Simulation summary

We ran r2SCAN meta-GGA on the hexagonal La7Pd3 (10-10) surface (#186) (La-terminated, with 2 La beneath) and found that its direction-averaged surface stress (tensile positive) is 1.0 N/m. When the orthorhombic Zr2Al3 (100) surface (#43) (ZrAl-terminated, with Al beneath) is calculated with r2SCAN meta-GGA, the direction-averaged surface stress (tensile positive) is 1.3 N/m. We ran r2SCAN meta-GGA on the γ-orthorhombic B (011) surface (B-terminated, with B, B and B beneath) and found that its direction-averaged surface stress (tensile positive) is -1.7 N/m. We ran r2SCAN meta-GGA on the hexagonal Nb2PtGa3 (10-10) surface (#194) (Nb2Ga-terminated, with 2 Ga beneath) and found that its direction-averaged surface stress (tensile positive) is 1.2 N/m. We ran r²SCAN+rVV10 on the triclinic C9H10CeNO12 (010) surface (#2) (terminated by half a plane of H, with H beneath) and found that its direction-averaged surface stress (tensile positive) is 0.1 N/m. We ran r2SCAN meta-GGA on the orthorhombic YRuSi (100) surface (#62) (Y-terminated, with Ru beneath) and found that its direction-averaged surface stress (tensile positive) is 2.4 N/m. When the B2 HoAu (111) surface (terminated by half a plane of Au, with Ho beneath) is calculated with r2SCAN meta-GGA, the direction-averaged surface stress (tensile positive) is 1.6 N/m. We ran r2SCAN meta-GGA on the trigonal Ba9Sn3N2 (10-11) surface (#164) (terminated by half a plane of Ba6N2, with Ba beneath) and found that its direction-averaged surface stress (tensile positive) is 0.4 N/m. When the tetragonal ScNi2Si2 (001) surface (#139) (terminated by half a plane of Sc, with Si beneath) is calculated with r2SCAN meta-GGA, the direction-averaged surface stress (tensile positive) is 0.9 N/m. When the hexagonal Li2Pt (10-11) surface (#191) (Li-terminated, with Pt beneath) is calculated with r2SCAN meta-GGA, the direction-averaged surface stress (tensile positive) is 1.2 N/m. We ran r2SCAN meta-GGA on the orthorhombic Sc2Nb3Si4 (001) surface (#62) (Sc2Nb2-terminated, with Si beneath) and found that its direction-averaged surface stress (tensile positive) is 1.1 N/m. We ran r2SCAN meta-GGA on the hexagonal Pr5Sn3 (10-11) surface (#193) (terminated by half a plane of Pr, with Sn, Pr, PrSn, Pr, Sn and 2 Pr beneath) and found that its direction-averaged surface stress (tensile positive) is 0.8 N/m. We ran r2SCAN meta-GGA on the monoclinic Ca3Au2Ga4 (20-1) surface (#12) (terminated by half a plane of Ca, with Au beneath) and found that its direction-averaged surface stress (tensile positive) is 0.0 N/m. When the tetragonal YAu2GaAl (112) surface (#129) (AuGa-terminated, with Y2Au2Al2 beneath) is calculated with r2SCAN meta-GGA, the direction-averaged surface stress (tensile positive) is 1.3 N/m. When the cubic Ru2MnAl (111) surface (#225) (terminated by half a plane of Mn, with Ru beneath) is calculated with r2SCAN meta-GGA, the direction-averaged surface stress (tensile positive) is 1.8 N/m. When the (110) surface of MnRu (Pm-3m) (ending in MnRu over MnRu) is calculated with r2SCAN meta-GGA, the direction-averaged surface stress (tensile positive) is 1.4 N/m.